When orthorhombic Ni4B3 (temperature: 300 K) is calculated with r2SCAN, the frequency at which the normalised accumulated lattice thermal conductivity for 100 nm crystallites reaches 50% is 97 cm-1 and the frequency at which the normalised accumulated lattice thermal conductivity for 100 nm crystallites reaches 90% is 212 cm-1. We ran r2SCAN+U and HSE06 on SrTi4O8 [P-1, #2] and found that its static dielectric constant κ is 24. When GdCrTeO6 [P-31c] is calculated with r2SCAN+U and HSE06, the optical dielectric constant is 3.82, the ionic dielectric constant is 8.73, the optical refractive index is 1.96, the birefringence Δn is 0.138, the electronic zero-frequency reflectivity R(0) is 0.105 and the electronic dipole polarizability is 13.1 Å³ per formula unit. We ran r2SCAN + SOC on conduction electrons in tetragonal Rb2KScF6 and found that its 300 K Seebeck coefficient when doped to 1e+18 carriers per cubic centimeter is -413 uV/K, its 300 K Seebeck coefficient when doped to 1e+19 carriers per cubic centimeter is -222 uV/K, its 300 K Seebeck coefficient when doped to 1e+20 carriers per cubic centimeter is -68 uV/K and its 300 K Seebeck coefficient when doped to 1e+21 carriers per cubic centimeter is -1 uV/K. We ran r2SCAN on Sc3GaO6 [Cmc21, #36] and found that its highest longitudinal piezoelectric constant e is 0.59 C/m2, its max. longitudinal piezo coefficient d is 3.6 pC/N, its maximum piezoelectric strain constant in shear is 9.0 pC/N, its magnitude of the hydrostatic piezoelectric coefficient dh is 0.5 pC/N, its maximum longitudinal piezoelectric voltage coefficient is 24.1 mV m/N and its square of the maximum thickness-mode electromechanical coupling factor is 0.9 %. When Li2PtIn [F-43m, #216] is calculated with PBEsol + SOC, the EPC constant λ is 0.39, the Σλ_ν/λ for the three lowest phonon branches (ν = 1–3) is 62 %, the SC transition temperature (Tc) is 0.13 K, the superconducting critical temperature Tc (anisotropic calculation) is 0.15 K, the superconducting transition temperature from the McMillan formula is 0.18 K and the Allen–Dynes Tc is 0.18 K. We ran r2SCAN + SOC on conduction electrons in AgBiP2S6 [P-1, #2] (remark: The undoped crystal's own electrons and holes change the coefficient by 10 μV/K or more up to 10¹⁸ per cm³ at 900 K, and the second set's often at heavier doping and lower temperature too. Those values hang on the gap, and on giving electrons and holes the same relaxation time. r2SCAN usually makes a gap too narrow. HSE06 gives these bands a gap of 1.56 eV) and found that its 600 K Seebeck coefficient when doped to 1e+18 carriers per cubic centimeter is -531 uV/K, its 600 K Seebeck coefficient when doped to 1e+19 carriers per cubic centimeter is -335 uV/K, its 600 K Seebeck coefficient when doped to 1e+20 carriers per cubic centimeter is -158 uV/K and its 600 K Seebeck coefficient when doped to 1e+21 carriers per cubic centimeter is -38 uV/K. When CrMo2Se2S4 [R3m] (at 600 K) is calculated with r2SCAN+rVV10, the force from third-order IFCs as % of that from second-order IFCs at classical thermal displacements is 17, the percentage of the inverse lifetime of heat-carrying phonons due to four-phonon collisions is 7 and the percentage of κ_lat carried by phonon coherences is 0.00. We ran r2SCAN+rVV10 on Ga2Se2S [I41md] (at 300 K) and found that its a-axis lattice thermal conductivity is 2.9 W/(m·K), its phonon thermal conductivity along b is 2.9 W/(m·K) and its LTC along the c-axis is 2.3 W/(m·K). We ran r2SCAN on La6IrO12 [R-3, #148] (temperature: 300 K) and found that its phonon thermal conductivity (κph) is 4.0 W/(m·K), its isotope-pure lattice thermal conductivity (LTC) is 4.0 W/(m·K), its lattice thermal conductivity including grain-boundary scattering (100 nm grains) is 2.7 W/(m·K), its lattice thermal diffusivity αL is 1.9 mm²/s, its CV/V is 2.16 MJ/(m³ K) and its heat-capacity-weighted mean anharmonic linewidth relative to frequency (%) is 2.5. We ran r2SCAN+rVV10 and r2SCAN on C4H8Br2CdN8 [P21/c] and found that its frequency ω of the strongest infrared-active mode is 2220 cm-1, its integrated molar absorption coefficient of the strongest IR band is 2752 km/mol, its total IR intensity is 17148 km/mol and its maximum polar-mode LO frequency ωLO is 3616 cm-1. When Ba3SrZn2W2O12 [R3m, #160] is calculated with r2SCAN, the E_form is -2.7 eV per atom. We ran r2SCAN+U and HSE06 on YBi2MnO6 [P1, #1] and found that its frequency ω of the strongest infrared-active mode is 543 cm-1, its integrated molar absorption coefficient of the strongest IR band is 963 km/mol, its total IR intensity is 9715 km/mol and its maximum polar-mode LO frequency ωLO is 676 cm-1. We ran r2SCAN on Na4VO4(OH) [Pnma] and found that its vibrational Helmholtz energy A_vib at 50 K is 80 meV atom⁻¹, its vibrational Helmholtz energy A_vib at 100 K is 78 meV atom⁻¹, its vibrational Helmholtz energy A_vib at 200 K is 66 meV atom⁻¹, its vibrational Helmholtz energy A_vib at 298 K is 47 meV atom⁻¹, its vibrational Helmholtz energy A_vib at 600 K is -49 meV atom⁻¹ and its vibrational Helmholtz energy A_vib at 1000 K is -230 meV atom⁻¹. We ran r2SCAN on CdSeO4·H2O [P21/c] (at 300 K) and found that its frequency at which the normalised accumulated lattice thermal conductivity for 100 nm crystallites reaches 50% is 39 cm-1 and its frequency at which the normalised accumulated lattice thermal conductivity for 100 nm crystallites reaches 90% is 102 cm-1. When Sr4(CN2)N2 [Pnma] is calculated with r2SCAN, the constant-volume specific heat capacity at 298 K is 0.438 J g⁻¹ K⁻¹.